DFT results

At the SCAN level, Ba3GaTe4I [I4/mcm] shows a net magnetic moment μ of 0.00 μ_B/atom.
According to r²SCAN+rVV10, AuRbH3 [I4/mmm, no. 139] has a net magnetic moment μ of 0.00 μ_B/atom.
At the r²SCAN+rVV10 level, SnRbCsSiTe4 [P21/c, no. 14] shows a net magnetic moment μ of 0.00 μ_B/atom.
According to r²SCAN, NiLa3O [Pnma, no. 62] has a net magnetic moment μ of 0.00 μ_B/atom.
At the r²SCAN+rVV10 level, Ga2PSe [R3m, no. 160] shows a net magnetic moment μ of 0.00 μ_B/atom.
At the r²SCAN level, CdZnSn2GeTe5 [R3m] shows a net magnetic moment μ of 0.00 μ_B/atom.
According to r²SCAN+rVV10, CuRb3O2F2 [Cmcm, no. 63] has a net magnetic moment μ of 0.00 μ_B/atom.
At the r²SCAN level, AlLi8N [P3m1, no. 156] shows a net magnetic moment μ of 0.00 μ_B/atom.
At the GGA-PBEsol level, Ga24La6Sb29 [P-3m1, no. 164] shows a net magnetic moment μ of 0.00 μ_B/atom.
According to r²SCAN, Mg2Zr6CN7 [Fm-3m] has a net magnetic moment μ of 0.00 μ_B/atom.
At the HSE level, NbHfGaO6 [I-4, no. 82] shows a net magnetic moment μ of 0.00 μ_B/atom.
According to r²SCAN+rVV10, RuMg2Y2 [I4/mmm, no. 139] has a net magnetic moment μ of 0.00 μ_B/atom.
According to r²SCAN+rVV10, TiFeTe [F-43m, no. 216] has a net magnetic moment μ of 0.00 μ_B/atom.
According to r²SCAN+rVV10, Hf4Be2GeSiTe2 [Pmm2] has a net magnetic moment μ of 0.00 μ_B/atom.
According to r²SCAN, ZnPr2Ge4 [Pnma, no. 62] (remark: 4f moments left out) has a net magnetic moment μ of 0.00 μ_B/atom.
At the r²SCAN level, Ti9Ge2N8 [P-3m1] shows a net magnetic moment μ of 0.00 μ_B/atom.
According to r²SCAN, HfLu4O8 [Cmc21, no. 36] has a net magnetic moment μ of 0.00 μ_B/atom.
According to r²SCAN, CdAsP [P4122, no. 91] has a net magnetic moment μ of 0.00 μ_B/atom.
At the r²SCAN+rVV10 level, NaCl-type lanthanum nitride shows a net magnetic moment μ of 0.00 μ_B/atom.
At the r²SCAN+rVV10 level, Cd2LaKTe2S2 [R-3m, no. 166] shows a net magnetic moment μ of 0.00 μ_B/atom.
According to r²SCAN, AuBe4Cu9Si4B2S20 [P1, no. 1] has a net magnetic moment μ of 0.00 μ_B/atom.
According to r²SCAN+rVV10, AlNOF4 [Pc] has a net magnetic moment μ of 0.00 μ_B/atom.
According to r²SCAN, MgMnC2N4 [R-3m, no. 166] has a net magnetic moment μ of 0.00 μ_B/atom.
According to vdW-DF-cx, SiSeS [P21/c, no. 14] has a net magnetic moment μ of 0.00 μ_B/atom.